Computed values

With r2SCAN, we obtain for the Hf adatom on Al-terminated D022 Al3Hf(112) (top atoms shifted to the lowest form found in the cut's own cell) (remark: this method missed its lab check on pure metals' adatoms; its lowest form is Hf on Al's site plus Al adatom; a lower path may exist; no saddle was resolved above the path's highest minimum; the saddle point is unconfirmed; uses lower magnetic states in which it wasn't relaxed) an energy difference ΔE (saddle point minus unreconstructed defect) for the path across [111̄] of 0.53 eV.